First-principles data

EAM (force field) run on hexagonal Au5Al in P-62m finished: lowest optical phonon at the zone centre (negative if imaginary) = 48.32 cm⁻¹
EAM (force field) run on tetragonal Ag2Cu3 in I4/mmm finished: lowest optical phonon at the zone centre (negative if imaginary) = 84.77 cm⁻¹
SevenNet-l3i5 (machine-learned potential) run on tetragonal CaPt3Si in I4mm finished: lowest optical phonon at the zone centre (negative if imaginary) = 72.31 cm⁻¹
DFT (PBEsol) run on tetragonal SrLa4Ag5 in P4/mmm finished: lowest optical phonon at the zone centre (negative if imaginary) = 27.80 cm⁻¹
MACE-MPA-0 (machine-learned potential) run on tetragonal Sc6RuCo in I4/mmm finished: lowest optical phonon at the zone centre (negative if imaginary) = 101.3 cm⁻¹
MACE-MPA-0+D3(BJ) (machine-learned potential) run on monoclinic MgPb2I6 in C2/m finished: lowest optical phonon at the zone centre (negative if imaginary) = 12.88 cm⁻¹
PET-OMat-S+D3(BJ) (machine-learned potential) run on orthorhombic AgCoCl3 in Cmc21 (remark: not the ground state) finished: lowest optical phonon at the zone centre (negative if imaginary) = 13.99 cm⁻¹
DFT (PBEsol) run on tetragonal La2PdGa10 in I4/mmm finished: lowest optical phonon at the zone centre (negative if imaginary) = 44.44 cm⁻¹